Calculations on Ta2W4Mo in Cm with vdW-DF-C09 yield a density of states within about 0.2 eV of the Fermi level of 0.410 states/eV per atom.